* tetragonal In2MoO6 (space group P4_2/mnm): an optimally tuned hybrid (PBE-based) tuned short-range Hartree–Fock exchange fraction 19.3 %, spatial spread of the Wannier orbital on which the hybrid functional is tuned 1.16 Å²
* Ga2Te3 (space group Cc): an optimally tuned hybrid (PBE-based) tuned short-range Hartree–Fock exchange fraction 31.0 %, spatial spread of the Wannier orbital on which the hybrid functional is tuned 3.35 Å²
* orthorhombic ZrO2 (space group Pca2_1): an optimally tuned hybrid (PBE-based) tuned short-range Hartree–Fock exchange fraction 24.0 %, spatial spread of the Wannier orbital on which the hybrid functional is tuned 1.11 Å²
* tetragonal LaZn2PN4 (space group I-42m): an optimally tuned hybrid (PBE-based) tuned short-range Hartree–Fock exchange fraction 20.0 %, spatial spread of the Wannier orbital on which the hybrid functional is tuned 1.89 Å²
* CuCd2AlS4 (space group I-4): an optimally tuned hybrid (PBE-based) tuned short-range Hartree–Fock exchange fraction 26.9 %, spatial spread of the Wannier orbital on which the hybrid functional is tuned 0.68 Å²
* orthorhombic TiSn7O16 (space group Immm): an optimally tuned hybrid (PBE-based) tuned short-range Hartree–Fock exchange fraction 24.1 %, spatial spread of the Wannier orbital on which the hybrid functional is tuned 0.93 Å²
* monoclinic Na2ZnGeO4 (space group Pc): an optimally tuned hybrid (PBE-based) tuned short-range Hartree–Fock exchange fraction 31.0 %, spatial spread of the Wannier orbital on which the hybrid functional is tuned 0.90 Å²
* MgCd2Se3 (space group Imm2): an optimally tuned hybrid (PBE-based) tuned short-range Hartree–Fock exchange fraction 34.6 %, spatial spread of the Wannier orbital on which the hybrid functional is tuned 2.71 Å²
* monoclinic Na3ReN3 (space group P2_1/c): an optimally tuned hybrid (PBE-based) tuned short-range Hartree–Fock exchange fraction 26.9 %, spatial spread of the Wannier orbital on which the hybrid functional is tuned 5.05 Å²
* rhombohedral Ca3UO6 (space group R-3): an optimally tuned hybrid (PBE-based) tuned short-range Hartree–Fock exchange fraction 23.8 %, spatial spread of the Wannier orbital on which the hybrid functional is tuned 1.14 Å²
* CsCd4As3 (space group P4/mmm): an optimally tuned hybrid (PBE-based) tuned short-range Hartree–Fock exchange fraction 21.6 %, spatial spread of the Wannier orbital on which the hybrid functional is tuned 4.28 Å²
* rhombohedral As2Te2Se (space group R-3m): an optimally tuned hybrid (PBE-based) tuned short-range Hartree–Fock exchange fraction 15.8 %, spatial spread of the Wannier orbital on which the hybrid functional is tuned 5.02 Å²
* monoclinic Sr3B6O11F2 (space group P2_1): an optimally tuned hybrid (PBE-based) tuned short-range Hartree–Fock exchange fraction 35.7 %, spatial spread of the Wannier orbital on which the hybrid functional is tuned 0.97 Å²
* Mg2ZnTe3 (space group Cc): an optimally tuned hybrid (PBE-based) tuned short-range Hartree–Fock exchange fraction 39.9 %, spatial spread of the Wannier orbital on which the hybrid functional is tuned 2.82 Å²
* tetragonal SrCu2O2 (space group I4_1/amd): an optimally tuned hybrid (PBE-based) tuned short-range Hartree–Fock exchange fraction 27.8 %, spatial spread of the Wannier orbital on which the hybrid functional is tuned 0.88 Å²
* tetragonal HgBeTe2 (space group I-42d): an optimally tuned hybrid (PBE-based) tuned short-range Hartree–Fock exchange fraction 30.1 %, spatial spread of the Wannier orbital on which the hybrid functional is tuned 4.34 Å²